DFT results

a single Cu adatom at a B step (with a triangular microfacet), with Si in every second site of its edge, of Cu(111) was studied in transition-state theory on PBEsol with r²SCAN+rVV10's prefactor (remark: the same calculation in r2SCAN+rVV10 missed its lab check on barriers; the added element's arrangement is assumed; the prefactor is assumed, and may be tenfold off), where its rate per path of descending the step by exchange (25 °C) equals 1.5e+09 s⁻¹, its rate per path of descending the step by exchange (100 °C) equals 6.4e+09 s⁻¹, its rate per path of descending the step by exchange (250 °C) equals 3.4e+10 s⁻¹ and its rate per path of descending the step by exchange (400 °C) equals 8.7e+10 s⁻¹.
Within transition-state theory on r²SCAN+rVV10 with PBEsol's prefactor, a single Ir adatom at an A step (with a square microfacet) of Rh(111) (remark: this method missed its lab check on barriers; the adatom is metastable, as it's lower once it enters or rearranges the surface; the slab's magnetism may be an artefact; the prefactor is assumed, and may be tenfold off) is found to have a rate per path of descending the step by exchange (25 °C) of 4.5e+09 s⁻¹, a rate per path of descending the step by exchange (100 °C) of 1.6e+10 s⁻¹ and a rate per path of descending the step by exchange (250 °C) of 6.5e+10 s⁻¹.